DFT results

We ran HSE06 on Mg2Hg2Zn3CdS8 in Pm and found that its calculated bandgap energy is 2.0 eV.
We ran PBEsol on the (0 0 1) Na3NbSe4 surface in No. 217 (18.4 Å thick) and found that its calculated bandgap energy is 1.3 eV.
We ran SOGGA on the (11-20) surface of LaAg2Sn in P63/mmc (11.9 Å film) and found that its workfunction is 3.7 eV.
When a Si dopant on a P site (site 4 of 8) in TlP5 in No. 26 (substitution level 1/20) is calculated with LDA (remark: doubtful), the cell spin magnetic moment is 0.333 μ_B and the maximum local spin moment is 0.063 μ_B.
We ran HSE06 on the (1 0 0) MoCo3Ni4 surface in No. 139 (5.2 Å thick) and found that its calculated bandgap energy is 0.0 eV.
We ran LDA on the neutral B interstitial in Sc2ZrGa9 in No. 123 (supercell of 48 atoms) and found that its average DOS within approximately ±0.4 eV of the Fermi level is 0.362 states/eV per atom.
We ran PBEsol on the (110) surface of Rh8Al in I4/mmm (11.3 Å film) and found that its specific surface energy is 2.6 J/m2.
We ran PBEsol on the (1 1 0) VNi2Al surface in No. 123 (9.3 Å thick) and found that its specific surface energy is 2.2 J/m2.
We ran r2SCAN+rVV10 on Sr2IrCoSi2 in P-4m2 and found that its average DOS within approximately ±0.4 eV of the Fermi level is 0.492 states/eV per atom.
When Pd5AgAu2 in Cmmm is calculated with OFR2 (remark: doubtful: it includes the strain energy of another functional's geometry), the mixing energy relative to Pd5Ag3 and Pd5Au3 in the Cmmm structure is -11.10 meV per atom.
We ran HSE06 on a neutral S-site vacancy (site 2 of 2) in La6RhP2S3 in No. 12 (supercell of 36 atoms) and found that its average DOS within approximately ±0.4 eV of the Fermi level is 0.451 states/eV per atom.
We ran LDA on a (100) film of Mg2Ru2Sn (about 10 Å thick (on the ordered crystal's own axes), with Cd for the outermost Mg) and found that its average DOS within approximately ±0.2 eV of the Fermi level is 0.948 states/eV per atom and its maximum local spin moment is 0.000 μ_B.
When a neutral I vacancy (next to 1 Bi, 8 I, 4 O and 4 Y) in YBiO2I2 in P4mm (24-atom cell) is calculated with r2SCAN+D3(BJ), the mean outward NN displacement Δr around the defect is -0.001 Å and the maximum change in position of a host atom is 0.055 Å.
When Sr4SnS5 in No. 87 is calculated with r2SCAN, the median energy of optical excitations is 5.047 eV.
We ran HSE06 on a neutral As-site vacancy (site 2 of 2) in In4NAs3 in No. 38 (32 atoms per supercell, pure elements as reference) (remark: doubtful: it includes the strain energy of another functional's geometry) and found that its defect formation energy is 1.4 eV.
We ran Stillinger-Weber (force field) on the (10-10) Cd2ZnSe3 surface in No. 157 (12.6 Å thick) and found that its specific surface energy is 0.8 J/m2.